r2SCAN+rVV10 predicts that monoclinic MgHg2Se3 (space group Cc) has an enthalpy of formation of -0.62 eV/atom.